r2SCAN meta-GGA predicts that AlNi12Sb3 (P4/mmm) has an unscreened free-electron (Drude) plasma energy of 2.69 eV, a smallest principal value of unscreened ħω_p of 2.08 eV, an energy of the lowest plasmon mode of 17.33 eV, a plasmonic figure of merit −ε′/ε″ at 633 nm of 0.54, an α_s (opaque sample) of 38 % and a light transmittance τ_v of a 10 nm layer of 26 %.